First-principles data

When AgVZn2 (P4/mmm, tetragonal) is calculated with PET-OMAD-S (machine-learned potential), the elastic tensor component C44 is 74.76 GPa, the Poisson's ratio νH in the Hill approximation is 0.353, the aggregate compressional wave velocity VP is 4.625 km/s, the transverse sound velocity vt of the polycrystalline aggregate is 2.202 km/s and the Debye temperature derived from elastic moduli is 305.1 K. We ran LDA on FrK2O4Ta (I-42m, tetragonal) and found that its calculated minimum direct band gap is 3.605 eV. When CaO6Sb2Sn (R3, rhombohedral) is calculated with MACE-MPA-0 (machine-learned potential), the elastic tensor component C44 is 10.71 GPa, the Poisson's ratio νH in the Hill approximation is 0.304, the aggregate compressional wave velocity VP is 3.704 km/s, the transverse sound velocity vt of the polycrystalline aggregate is 1.966 km/s and the Debye temperature derived from elastic moduli is 255.0 K. When F2O6P2Zr (P-3m1, trigonal) is calculated with TASK (remark: doubtful), the electron effective mass is 1.25 m0. We ran MACE-MPA-0 (machine-learned potential) on CaGeTe2 (Pm, monoclinic) (remark: without LO-TO splitting) and found that its ω_max(Γ) is 164 cm^-1. When InNaTe2 (P-4m2, tetragonal) is calculated with PET-MAD-S 1.6 (machine-learned potential), the lowest optical-branch frequency at the BZ center (negative for an imaginary mode) is 39.08 cm^-1. We ran HSE06 on Pb3SeSn2Te4 (I4mm, tetragonal) (at 3 GPa) and found that its calculated energy gap is 0.23 eV. When C2Cr2Nb (R-3m, rhombohedral) (+1.5% uniaxial strain along [1-100]) is calculated with r2SCAN+SOC, the DOS near EF (about ±0.2 eV) is 0.914 states/eV per atom and the energy relative to the unstrained structure is 2.537 meV/atom. When CMoZr2 (P-6m2, hexagonal) is calculated with r2SCAN, the calculated energy gap is 0.00 eV. When ordered Mg0.8Zn0.2O (C2/m, monoclinic) is calculated with r2SCAN, the mean phonon thermal conductivity κph at a temperature of 300 K is 16.92 W m-1 K-1 and the κl,avg (300 K, no isotope scattering) is 17.62 W m-1 K-1. When Al2H6Ra (R3m, rhombohedral) is calculated with r2SCAN, the formation energy is -0.08 eV/atom. We ran B3PW91 on BaSiO3 (Pm-3m) (on the lattice of SrSiO3) and found that its calculated energy gap is 4.78 eV.